Simulation summary

HfZr2Ti3N6 (100) (C2/m) (14.0 Å slab) was studied in optB88-vdW, where its density of states within about 0.2 eV of the Fermi energy equals 0.417 states/eV per atom.